Computed values

Q: What does DFT-PBE give for Ge2Si3C3Sn2 (space group Cm)?
A: The mean density of states in a window of roughly ±0.4 eV centred on E_F is 0.095 states/eV per atom.

Q: What does DFT-r2SCAN give for the (11-20) surface of Be2BiI (space group P3m1) (8.2 Å film) (remark: doubtful: the cells may differ in a second way, such as a distortion that only some of them made, so their differences needn't come from the stated change)?
A: The electron affinity (EA) is 3.60 eV.

Q: What does PET-OMat-S+D3(BJ) (machine-learned potential) give for a sheet of Sb2SeTe2 (space group R3m) (N = 2 layers)?
A: The cleavage energy is 0.42 J m⁻².

Q: What does DFT (LDA) give for a substitutional C impurity at the N site (next to 2 In, 3 Sc and 1 Y) in YSc2InN4 (space group I-4m2) (on 1 of 16 sublattice sites)?
A: The calculated widest DOS gap near the Fermi level E_F is 0.253 eV and the calculated energy gap between occupied and unoccupied states is 0.000 eV.